1. Si2N2O (Cmc21), Cu on Si's site, net spin 3 μB at charge 0 and 2 μB at charge -1: r2SCAN + one-dimensional multiphonon theory with HSE06 coupling (remark: from an extrapolated curve; near or past the s-wave limit, so it only shows fast capture; depends on where the coupling is taken; such values missed their lab check badly, and real capture can be far faster) direct multiphonon hole capture cross-section at room temperature, charge state -1 1e-12 cm²
2. bare CoSi2(111), ending in a Si-Co-Si trilayer, ordered monolayer of the amine C6H7N (R-NH2 → RNH2*, R = phenyl), molecules packed at 4.1 per nm², 2 to a cell: r2SCAN+rVV10 on rev-vdW-DF2 geometries (remark: this kind of calculation missed its lab check; such changes were mostly too negative; not every molecule is bonded to the surface) work function difference (coated minus uncoated) -2.06 eV
3. monoclinic HfO₂ (P2₁/c), Au_Hf center, net charge -3, off-centre Au in the optimised geometry, akin to an interstitial with an adjacent vacancy: HSE06 d(Au–O) for the 4th closest O atom among the neighbours of Au and of its initial site 2.66 Å, stretching constant k(Au–O) for the 4th nearest O among atoms neighboring Au or its starting site 1.9 eV/Å², d(Au–O) for the 5th closest O atom among the neighbours of Au and of its initial site 3.09 Å, stretching constant k(Au–O) for the 5th nearest O among atoms neighboring Au or its starting site 0.3 eV/Å², d(Au–O) for the 6th closest O atom among the neighbours of Au and of its initial site 3.22 Å, stretching constant k(Au–O) for the 6th nearest O among atoms neighboring Au or its starting site -0.3 eV/Å²
4. cubic Y₂O₃ (Ia3̄), Hf_Y-Ca_Y complex, charge 0, on the Y site with 6 O at 2.25 to 2.33 Å and the Y site with 6 O at 2.28 Å, atom: Ca with 6 O at 2.35 to 2.46 Å, part of the defect: r2SCAN ΔSCF (remark: such values missed their lab check, which had only other elements) Ca 2p BE shift referenced to the calcium-on-yttrium defect with charge -1 0.37 eV, Ca 2p initial-state CLS vs. Ca_Y (q = -1) 0.37 eV, final-state contribution to the Ca 2p core-level shift relative to Ca on the Y site in charge state -1 0.00 eV
5. ordered Hf₀.₅Zr₀.₅O₂ (Pc), V_O-W_Hf complex, polar orthorhombic polymorph, (001) planes occupied alternately by hafnium and zirconium, net charge +1, electron spin 1/2, at the oxygen position averaging 2.19 Å from 2 Hf and 2 Zr, symmetry close to C1: HSE06 integrated spin density summed over all Hf sites 0.00 electrons, integrated spin density summed over all O sites 0.18 electrons, integrated spin density summed over all W sites 0.84 electrons, integrated spin density summed over all Zr sites -0.02 electrons
6. O interstitial in amorphous In-Ga-Zn-O (In:Ga:Zn = 1:1:2), mean value over the sites: HSE06 (relaxed in HSE06) (remark: a learned potential made the glass; not checked against measurements; it may sooner change its charge at most sites; a lower hop is often missed) lowest single-hop barrier (charge 0, the O-O bond passes to another pair of O) 1.45 eV
7. surface reaction CH₃OH(ad) → CH₃O(ad) + H(ad) on ethylbenzene-modified Mo(321) (1.2 molecules nm⁻²), 1.67 nm² cell, PhEt: ethylbenzene: harmonic transition-state theory on rev-vdW-DF2 (remark: this method missed its lab check on clean surfaces' barriers; any barrier to entering the layer is left out) log10 γ (reaction probability per gas-phase collision with the surface, no blocking by the layer, 300 °C) 0.0
8. TiN(100) (clean surface), In atom (bonded to 3 Cl) of intact adsorbed InCl3, areal coverage of 0.86 per square nanometer: RPBE ΔSCF on r2SCAN+rVV10 geometries (remark: not checked against measurements; partly dissociated, with a bond stretched by over 18%; a charge-transfer final state, so the main line may lie higher) XPS chemical shift of In 3d5/2 vs. In bonded to 3 Cl in InCl₃(g) (adsorbate-free surface work function added) -5.34 eV
9. gaseous TaF4(NiPr2)⁻, doublet, anion of: (diisopropylamido)tetrafluorotantalum: ωB97X-D3(BJ) largest angle subtended at Ta by F and N 110 degrees
10. wurtzite AlN (P63mc), Hf on Al's site next to Hf on Al's site, charge -2, atom: Hf with 5 N at 2.04 to 2.86 Å, part of the defect: HSE06 ΔSCF on r2SCAN geometries (remark: such values missed their lab check, which had only other elements; the frozen core may make Hf's shifts 10 to 20% too large) Hf 4f BE shift referenced to the hafnium-on-aluminum defect with charge +1 -4.09 eV
11. B/P co-doped amorphous silica (3 B and 2 P per 14 Si, Si₂₈B₆P₄O₇₅ supercell), reaction P-O + HCl → P-Cl + H-O of one molecule with one P-O bond, in the product state for a representative 1.56 Å P–O bond, attacked P coordinated by 4 O, leaving O by 1 P and 1 Si at 138° to the bond: r2SCAN+rVV10 (remark: the glass is a bond-switching model) interatomic distance from the attacked P center to the leaving-group O 3.25 Å, r(P_attacked–Cl_molecule) 1.96 Å, Cl–H distance (Cl from the molecule, H the transferred atom) 3.14 Å, distance between the leaving O and the transferred H 0.97 Å
12. the third transition state in the aqueous cleavage of the Si-N bond of Si(OSiH3)3-NHSiH3 (a cluster model of silicon oxynitride) by HO2⁻ (keeping its O-O bond), 3 further explicit waters, etchant at 1 mol/L, associative path; at this point: Si-N breaks: ωB97M-V/SMD//B3LYP-D4 Wiberg bond order between the central Si and the leaving N 0.13, IAO net charge q(Si) of the central atom 1.88 e, IAO atomic charge on the departing N atom -0.99 e
13. 6-atom Fe cluster adsorbed on Si(111) whose top Si atoms each carry one CH₃, lowest-energy isomer identified, without surface reaction: r2SCAN+rVV10 (remark: this method missed its lab check; may include a change of the surface itself; an atom lies within the surface; the lowest form lies wholly beneath the top layer; rests on an intact structure that is metastable against reacting with the surface; its magnetic state differs between methods) cluster binding energy per atom vs. separated adatoms on the surface (positive = bound) 0.33 eV, reaction energy for cluster(N) → cluster(N−1) + isolated adatom, all adsorbed 0.87 eV, energy per atom relative to the bulk metal 1.34 eV, Eb = (E_slab + n E_atom − E_cluster/slab)/n 3.54 eV, energy to split into supported clusters of 4 and 2 atoms 1.01 eV, energy to split into supported clusters of 3 and 3 atoms 1.08 eV
14. alpha-Al₂O₃, Hᵢ-Zr_Al complex, charge -1, spin 1/2, about C1 symmetry, nucleus: H with 1 Al at 1.68 Å and 1 Zr at 1.77 Å, part of the defect, 1.77 Å from the atom with the most spin: PBEsol on HSE06 geometries A_iso(¹H) -19.6 MHz, ¹H dipolar hyperfine coupling T (A∥ = a_iso + 2T) 6.62 MHz, spin density integrated over the atom's Voronoi cell 0.056 electrons
15. 3C-SiC:Mn (F-43m, [Mn] = 1.5×10²¹ cm⁻³, 3.12% of Si sites), neutral dopants on a regular lattice, r2SCAN cell of the dopant-free crystal, SOC off: r2SCAN (remark: not checked against measurements; the conduction band edge is ill-defined) shift of the lowest majority-spin component of the split CBM relative to the undoped CBM -0.371 eV, spectral weight of the lowest majority-spin level of the split conduction band minimum 36 %, ΔE on doping (2nd-lowest sublevel of the split CB edge, majority spin) 0.422 eV, spectral weight of the second-lowest level into which the conduction band edge splits, majority spin 59 %
16. YF₃(010) slab, reaction Y(OCH3)2* + F* → Y vacancy + YF(OCH3)2(g) at a top Y atom (originally bonded to 8 F), cell area 1.66 nm²: RPBE//r2SCAN+rVV10 (remark: not checked against measurements) E_des of the etch product 3.11 eV
17. cubic GaAs, Liᵢ-Ga_As complex, in the q = -1 charge state: r2SCAN (remark: such values missed their lab check, which had only other elements; one k-point can split like atoms by about 0.3 eV) Ga 2p XPS binding energy shift from the pristine host (initial-state approximation, one atom 1.2 Å away from the defect center) -2.17 eV, initial-state EB(defective) − EB(pristine) for Ga 2p, averaged over 3 atoms 2.3 Å from the defect center -0.84 eV, Ga 2p XPS binding energy shift from the pristine host (initial-state approximation, one atom 3.6 Å away from the defect center) -0.93 eV, initial-state EB(defective) − EB(pristine) for Ga 2p, averaged over 3 atoms 3.8 Å from the defect center -0.09 eV
18. α-cristobalite SiO2(101) with 4.9 single silanols per nm², band of the O-H stretch of hydrogen-bonded OH bonded to Si (one mode per cell) at the reacting site before the step O-Hf(OMe)3* → O-HfH(OMe)2* + H2C=O (earlier: Hf(OMe)4 monomer binds at O-H and loses OMe as MeOH), 1.6 nm² cell: r2SCAN+rVV10 (remark: not checked against measurements) IR intensity per cell with the field normal to the surface 260 km/mol
19. hexagonal GaN (P6₃mc), struck N lattice atom, wurtzite, PKA bonded to 4 Ga, 192-atom supercell at 0 K, launched toward a bonded neighbor about 3° off that bond axis, 3° from the direction to a bonded neighbor, 71° from the c axis, impact parameter 0.1 Å with the Ga atom 1.9 Å ahead: r2SCAN molecular dynamics largest single-atom E_kin excluding the struck atom, following a recoil of 11.9 eV 4.3 eV, largest single-atom E_kin excluding the struck atom, following a recoil of 14.3 eV 5.4 eV, largest single-atom E_kin excluding the struck atom, following a recoil of 17.2 eV 6.7 eV, largest single-atom E_kin excluding the struck atom, following a recoil of 20.6 eV 8.3 eV, largest single-atom E_kin excluding the struck atom, following a recoil of 24.8 eV 10.3 eV, largest single-atom E_kin excluding the struck atom, following a recoil of 27.1 eV 11.4 eV
20. cubic TaN (Fm3̄m), free-standing [110] NW (diameter 1.02 nm), wire stoichiometry Ta₁₂N₁₂, 24 atoms in the 1D unit cell: PBEsol on rescaled r2SCAN geometries max. site magnetic moment 0.35 Bohr magnetons, min. on-site moment μ_min (negative if antiparallel to μ_max) -0.02 Bohr magnetons, sum of local magnetic moments per 24-atom cell 0.68 Bohr magnetons
21. slab model of the orthorhombic Pca21 ZrO₂ (010) surface (free-standing, 6 cation layers), P ∥ c, 2 HF(ads) per face, 27 Å² cell: PBEsol on r2SCAN+rVV10 geometries (remark: not checked against measurements) surface formation energy (mean of both faces, relative to the crystal and free HF at 0 K) -0.85 J/m², relative energy (references: bulk monoclinic P21/c and free HF, 0 K) -183.9 meV per cation
22. tetragonal HfSiO₄ (I4₁/amd), Cuᵢ center: r2SCAN with HSE06 band edges (remark: a lower state may be missing; a charge may not be stable; a further charge may be stable; the carriers may be the host's own) most positive stable charge state 3 e
23. reaction AlH3(N(CH3)3)* → AlH3* + N(CH3)3* on Al-terminated γ-TiAl(110) precovered with 7.3 Br per nm², A = 1.37 nm²: rev-vdW-DF2 (remark: the layer has a lower arrangement that the search missed; the barrier may be too high, as the path starts above the reactants' lowest state; the saddle has no imaginary mode on a rigid slab; the surface itself rearranges; counts from the reactant's rearranged layer; the top may be too high, as its layer is in a higher form than the reactant's; may include a further rebuilding of the surface) d(Al–N) at the transition state for the bond being cleaved 3.38 Å, net adsorbate charge at the transition state from Bader analysis -0.88 e, ZPE correction to the forward barrier -0.08 eV
24. amorphous In-Ga-Zn oxide (In:Ga:Zn = 5:1:6), metal atom (of those within 4 Å) whose 1s level changes most at an O vacancy (charge +2): HSE06 ΔSCF on r2SCAN geometries (remark: not checked against measurements; a learned potential made the glass; some sites include a lasting rearrangement of the glass) 1σ scatter in ΔEB(Zn 2p) over 14 sites where the atom is Zn 0.39 eV